Simulation summary

Compound; System; Functional; Remark; Result
bare θ-TaN(0001), ending in Ta; ordered monolayer of the carboxylic acid C7H6O2 (R-COOH → RCOO* + ½ H2, R = phenyl); optB88-vdW on rev-vdW-DF2 geometries; "not checked against measurements; the uncoated surface has a lower, rebuilt form; a small difference, which magnifies errors; at one density or more, a carboxylate has bent over, and binds through its carbon too; at one density or more, a ring has leant over, and binds through its carbons"; differential reaction energy per molecule from 3.36 to 3.84 molecules/nm² (negative = favorable) -3.8 eV
Si–Si oxidation reaction between the HO2⁻ anion and the SiH(SiH3)F–SiH3 molecular cluster model of silicon in water; explicit solvation by 3 extra H2O, etchant conc. 1 M, nonconcerted oxidation, alternate mechanism to the lowest found; ωB97M-V/SMD//B3LYP-D4; "this method missed its lab check; rough, as a constrained structure stands in for a saddle"; Gibbs free energy of activation ΔG‡ at 25 °C for the greatest climb from the reactants or any previously reached minimum 32.9 kJ mol⁻¹
uncovered (111) face of copper; "C atom (in C5O5W; bonded to O and W, and to Cu of the surface; one of 2 alike) of the adsorbed product of the step W(CO)6 → W(CO)5* + CO*, coverage = 1.14/nm2"; r2SCAN on r2SCAN+rVV10 geometries; the product may have lower forms; "ground-state partial charge on C from Bader analysis 0.78 e; final-state partial charge on C from Bader analysis, including the charge of the core hole 0.14 e; gain in QTAIM electron population of the adsorbate due to the core hole (exaggerates the charge transfer) 0.89"
interstitial B at the coincidence interface of Al-terminated θ-CuAl2(001) with Ti(0001); one impurity atom per 1.08 nm², near-coincidence match of 3:15 surface cells, in-plane rotation 15°, misfit accommodated by straining the titanium 0.1% and -3.6%; PBEsol; "the same calculation in r2SCAN missed its lab check; an idealized interface, with no sites tried inside the Ti; the partner has distorted; may depend strongly on the coverage; the interface was relaxed in a higher electronic state; a lower, rearranged form isn't counted; the conductor would break within itself first; the fracture surfaces are metastable"; change in ideal work of separation per segregant atom, Rice-Wang thermodynamic model, segregant on the CuAl2 fracture surface (negative if embrittling) 2.41 eV
thermal ABC-type ALD of Ti5Si3 (A = Ti(CH3)Cl3, B = Si2Cl6, C = H2) on Si/Ti-terminated Ti5Si3(0001); doses: 10 Pa for 2 s then 100 Pa for 10 s then 100 Pa for 10 s, with 5 s purges; a mean-field microkinetic model on RPBE//rev-vdW-DF2 (worse than guessing on published processes); "this model missed its lab check; growth from the precursor alone may be false; the model has no sink for the precursor's carbon, so any that stays limits growth; some by-products' volatility is assumed; saturation is unsure, as dense layers rebuild the surface; no growth of Ti5Si3, with solid TiC favoured; that may be false, as this functional puts deposition too far uphill"; "net GPC (Si, 400 °C) -0.027 atoms/nm²; net GPC (Ti, 400 °C) -0.045 atoms/nm²"
HCOOH* → COOH* + H* on Ir(111) already carrying 7.8 × 10¹⁴ Cl adatoms/cm²; cell cross-section 1.03 nm^2; r2SCAN+rVV10//rev-vdW-DF2; "the same calculation in rev-vdW-DF2 missed its lab check on clean surfaces' barriers; the layer rearranges into a higher form than its reference, and a lower one may exist; the search may have missed a lower arrangement of the layer"; "activation energy from the adsorbed reactant 0.48 eV; reverse barrier height, E_b,rev, from products at infinite separation on the surface 0.92 eV; E_TS − E(gas-phase reactant) 0.13 eV"
the gas-phase protolysis SiCl(CH3)3 + HBr → SiBrCl(CH3)2 + CH4; -; ωB97M-V//ωB97X-D3(BJ); this method missed its lab check on activation energies; activation enthalpy ΔH‡ at 298 K for the singlet pathway from isolated reactants 142.3 kJ mol⁻¹
amorphous phase of In-Ga-Zn-O with 2:1:3 cation stoichiometry; "12 non-hydroxyl O atoms (those within 4 Å of the defect) at interstitial H (charge +1; as a hydroxyl; nearest metals Zn at 2.6 Å, Ga at 2.8 Å, In at 2.8 Å, In at 2.8 Å and Ga at 2.9 Å)"; r2SCAN; "not checked against measurements; a learned potential made the glass; includes a lasting rearrangement of the glass; without the cell's charged background, about 0.2 eV higher per unit of positive charge"; average defect-induced change in the initial-state O 1s binding energy of the same atoms -0.10 eV